DFT results

HSE06 gives CaRhAsF in P4/nmm a calculated band gap of 0.0 eV.

HSEsol predicts that Cs2PbCl2At2 (1 0 0) in I4/mmm (thickness t = 11.3 Å) has a calculated band gap of 3.2 eV.

HSE06 predicts that PtPdNi2Si2 in P4mm has a calculated band gap of 0.0 eV.

HSE06 predicts that InTeS (0 0 1) in P21/c (thickness t = 13.2 Å) has a calculated band gap of 1.0 eV.

PBEsol gives CaZrNi2Sb2 (11-20) in R3m (thickness t = 4.3 Å) a calculated band gap of 0.4 eV.

PBEsol+SOC gives K2Pd3Te4 in Fmmm (remark: doubtful: the gap is so narrow that the bands may be crossed or inverted) a calculated band gap of 0.1 eV.

HSE06 predicts that In2AlF6 (0 1 0) in C2/m (thickness t = 3.6 Å) has a calculated band gap of 0.0 eV.

HISS predicts that BaMgS2 (0 0 1) in Pmmn (thickness t = 9.4 Å) has a calculated band gap of 3.6 eV.

HSEsol gives Ni2AgIn2 in P3m1 a calculated band gap of 0.0 eV.

PBEsol predicts that L10 AuCu (1 0 1) in P4/mmm (thickness t = 15.5 Å) has a calculated band gap of 0.0 eV.

HSE06 gives Cd3HgSe4 (1 1 0) in Pmc21 (thickness t = 11.3 Å) a calculated band gap of 1.9 eV.

HSE06 gives the (110) surface of Heusler NbCo2Al in Fm-3m (8.3 Å film) a calculated band gap of 0.0 eV.

HSEsol gives BSb in P42/mnm a calculated band gap of 1.1 eV.

HISS gives RhGeTe (1 0 0) in Pbca (thickness t = 9.5 Å) a calculated band gap of 0.6 eV.

HISS predicts that InAl2N3 in Imm2 has a calculated band gap of 3.8 eV.

HSE06 gives V8Au2AlSiB4 in Imm2 a calculated band gap of 0.0 eV.